{"formula": "NpSO5", "case": "sheet", "xc": "PBEsol", "nearest-neighbor distance averaged over all atoms [Å]": 1.637, "thickness between the outermost atoms [Å]": 3.257, "cell parameter a [Å]": 4.272, "unit-cell parameter b [Å]": 9.364, "average distance from the S site to its 3 nearest neighbors [Å]": 1.553}
{"formula": "Ni2Si", "sg": "Pnma", "case": "under uniaxial strain of +2% in the [010] direction, other dimensions fixed", "xc": "r2SCAN", "nearest-neighbor distance averaged over all atoms [Å]": 2.312, "distance from silicon to the closest atom in its first coordination shell [Å]": 2.295, "longest Si bond length in the first coordination shell [Å]": 2.690}
{"formula": "CuCo5", "sg": "Cmmm", "case": "ε_biax = +2.25% in the (100) plane, all other strains zero", "xc": "r2SCAN", "nearest-neighbor distance averaged over all atoms [Å]": 2.472, "distance from cobalt to the closest atom in its first coordination shell [Å]": 2.436, "longest Co bond length in the first coordination shell [Å]": 2.584}
{"formula": "LaZnSi2", "sg": "P21/m", "case": "+1.5% uniaxial strain along [100], other dimensions held", "xc": "r2SCAN", "nearest-neighbor distance averaged over all atoms [Å]": 2.628, "distance from zinc to the closest atom in its first coordination shell [Å]": 2.424, "longest Zn bond length in the first coordination shell [Å]": 2.554}
{"formula": "UAl2", "sg": "Fd-3m", "case": "under uniaxial strain of +2.4% in the [001] direction, other dimensions fixed", "xc": "PBEsol", "nearest-neighbor distance averaged over all atoms [Å]": 2.849, "distance from aluminum to the closest atom in its first coordination shell [Å]": 2.692, "longest Al bond length in the first coordination shell [Å]": 2.724}
{"formula": "NiVO4", "sg": "P2/c", "case": "lattice fixed to that of FeVO4", "xc": "r2SCAN", "nearest-neighbor distance averaged over all atoms [Å]": 1.836, "average distance from the Ni site to its 6 nearest neighbors [Å]": 1.981}
{"formula": "Ta3Ru", "sg": "P4/mmm", "case": "+1.5% biaxial strain in the (001) plane, other dimensions held", "xc": "r2SCAN", "nearest-neighbor distance averaged over all atoms [Å]": 2.812, "distance from tantalum to the closest atom in its first coordination shell [Å]": 2.799, "longest Ta bond length in the first coordination shell [Å]": 3.379}
{"formula": "NaAlSiSe4", "sg": "I-4", "case": "lattice fixed to that of AgAlSiSe4", "xc": "HSE06", "nearest-neighbor distance averaged over all atoms [Å]": 2.356, "average distance from the Na site to its 4 nearest neighbors [Å]": 2.735}
{"formula": "BaCa2GaO4F", "sg": "I4/mcm", "case": "ε_biax = -3% in the (001) plane, all other strains zero", "xc": "HSE06", "nearest-neighbor distance averaged over all atoms [Å]": 2.108, "distance from barium to the closest atom in its first coordination shell [Å]": 2.774, "longest Ba bond length in the first coordination shell [Å]": 2.788}
{"formula": "As4SO7", "sg": "P-1", "case": "lattice fixed to that of P4SO7", "xc": "HSE06+D3", "nearest-neighbor distance averaged over all atoms [Å]": 1.747, "average As-site bond length (first coordination sphere) [Å]": 1.764}
{"formula": "Cr4NiGaC2", "sg": "P-6m2", "case": "+1.5% uniaxial strain along [11-20], other dimensions held", "xc": "r2SCAN", "nearest-neighbor distance averaged over all atoms [Å]": 2.105, "distance from nickel to the closest atom in its first coordination shell [Å]": 2.540, "longest Ni bond length in the first coordination shell [Å]": 2.867}
{"formula": "FeRh2Ga3", "sg": "P4/mmm", "case": "lattice fixed to that of FeRh2Al3", "xc": "r2SCAN", "nearest-neighbor distance averaged over all atoms [Å]": 2.511, "average Ga-site bond length (first coordination sphere) [Å]": 2.663}
{"formula": "PdRu5Ge3", "sg": "Amm2", "case": "lattice fixed to that of PdPt5Ge3", "xc": "PBEsol", "nearest-neighbor distance averaged over all atoms [Å]": 2.512, "average Ru-site bond length (first coordination sphere) [Å]": 2.692}
{"formula": "Ag4TiGeSe2Te4", "sg": "Cm", "case": "lattice fixed to that of Ag4SiGeSe2Te4", "xc": "r2SCAN", "nearest-neighbor distance averaged over all atoms [Å]": 2.558, "average distance from the Ti site to its 4 nearest neighbors [Å]": 2.527}
{"formula": "Al7NP6", "sg": "R3m", "case": "on the lattice of Ga7NP6", "xc": "r2SCAN", "nearest-neighbor distance averaged over all atoms [Å]": 2.262, "average Al-site bond length (first coordination sphere) [Å]": 2.308}
{"formula": "Mn2FePtNi8", "sg": "Cm", "case": "+1.6% biaxial strain in the (100) plane, other dimensions held", "xc": "PBEsol", "nearest-neighbor distance averaged over all atoms [Å]": 2.494, "distance from platinum to the closest atom in its first coordination shell [Å]": 2.518, "longest Pt bond length in the first coordination shell [Å]": 2.596}
{"formula": "RbRhS2", "sg": "R3m", "case": "on the lattice of CsRhS2", "xc": "r2SCAN", "nearest-neighbor distance averaged over all atoms [Å]": 2.664, "average distance from the Rb site to its 16 nearest neighbors [Å]": 3.697}
{"formula": "Sc2Co3Ir3B4", "sg": "P6/mmm", "case": "+3.38% shear strain between [1-100] and [0001]", "xc": "r2SCAN", "nearest-neighbor distance averaged over all atoms [Å]": 2.191, "distance from boron to the closest atom in its first coordination shell [Å]": 1.995, "longest B bond length in the first coordination shell [Å]": 2.225}
{"formula": "gray As", "sg": "R-3m", "case": "under uniaxial strain of +2% in the [1-100] direction, other dimensions fixed", "xc": "r2SCAN+D3(BJ)", "nearest-neighbor distance averaged over all atoms [Å]": 2.519, "distance from arsenic to the closest atom in its first coordination shell [Å]": 2.519, "longest As bond length in the first coordination shell [Å]": 2.542}
{"formula": "C6H8N2O2", "sg": "P2_1/c", "case": "ε_biax = +2% in the (010) plane, all other strains zero", "xc": "HSE06+D3", "nearest-neighbor distance averaged over all atoms [Å]": 1.162, "distance from oxygen to the closest atom in its first coordination shell [Å]": 1.286, "longest O bond length in the first coordination shell [Å]": 1.286}
{"formula": "ZrW2MoSe3S5", "sg": "Pm", "case": "under uniaxial strain of +1% in the [100] direction, other dimensions fixed", "xc": "r2SCAN+D3(BJ)", "nearest-neighbor distance averaged over all atoms [Å]": 2.459, "distance from zirconium to the closest atom in its first coordination shell [Å]": 2.484, "longest Zr bond length in the first coordination shell [Å]": 2.698}
{"formula": "TiCr2AlC2", "sg": "P6_3/mmc", "case": "applied [11-20]–[0001] shear of +1.12%", "xc": "PBEsol", "nearest-neighbor distance averaged over all atoms [Å]": 2.089, "distance from titanium to the closest atom in its first coordination shell [Å]": 2.121, "longest Ti bond length in the first coordination shell [Å]": 2.132}
{"formula": "Zr4CuIn3", "sg": "P4/mmm", "case": "lattice fixed to that of Zr4AuIn3", "xc": "r2SCAN", "nearest-neighbor distance averaged over all atoms [Å]": 3.038, "average distance from the Cu site to its 12 nearest neighbors [Å]": 2.956}
{"formula": "CaScSeS", "sg": "R3m", "case": "on the lattice of CaYSeS", "xc": "r2SCAN", "nearest-neighbor distance averaged over all atoms [Å]": 2.795, "average distance from the Sc site to its 6 nearest neighbors [Å]": 2.782}
{"formula": "Tl2CdGeO4", "sg": "I-4", "case": "lattice fixed to that of K2CdGeO4", "xc": "PBEsol", "nearest-neighbor distance averaged over all atoms [Å]": 2.058, "average distance from the Tl site to its 4 nearest neighbors [Å]": 2.730}
{"formula": "BaRuO3", "sg": "P2_1/m", "case": "lattice fixed to that of SrRuO3", "xc": "HSE06", "nearest-neighbor distance averaged over all atoms [Å]": 2.019, "average distance from the Ba site to its 8 nearest neighbors [Å]": 2.600}
{"formula": "ordered Ba0.5Sr0.5Ca2PAs", "sg": "I4mm", "case": "lattice fixed to that of BaSrCa4P2Sb2", "xc": "HSE06", "nearest-neighbor distance averaged over all atoms [Å]": 2.871, "average distance from the As site to its 4 nearest neighbors [Å]": 3.093}
{"formula": "RbTaBr3", "sg": "P6_3/mmc", "case": "lattice fixed to that of RbVBr3", "xc": "r2SCAN", "nearest-neighbor distance averaged over all atoms [Å]": 2.913, "average distance from the Ta site to its 6 nearest neighbors [Å]": 2.710}
{"formula": "Hf4CoNi3Ge4", "sg": "I-42m", "case": "+2% biaxial strain in the (001) plane, other dimensions held", "xc": "r2SCAN", "nearest-neighbor distance averaged over all atoms [Å]": 2.565, "distance from cobalt to the closest atom in its first coordination shell [Å]": 2.468, "longest Co bond length in the first coordination shell [Å]": 2.788}
{"formula": "MnSb4Se7", "sg": "C2/m", "case": "spiral order, spins rotating in 120° steps", "xc": "PBEsol", "nearest-neighbor distance averaged over all atoms [Å]": 2.689}
{"formula": "LiGaSe2", "sg": "I-42d", "case": "on the lattice of LiAlSe2", "xc": "HSE06", "nearest-neighbor distance averaged over all atoms [Å]": 2.442, "average distance from the Ga site to its 4 nearest neighbors [Å]": 2.411}
{"formula": "Al", "case": "applied [001]–[110] shear of +1.12%", "xc": "r2SCAN", "nearest-neighbor distance averaged over all atoms [Å]": 2.813, "distance from aluminum to the closest atom in its first coordination shell [Å]": 2.813, "longest Al bond length in the first coordination shell [Å]": 2.836}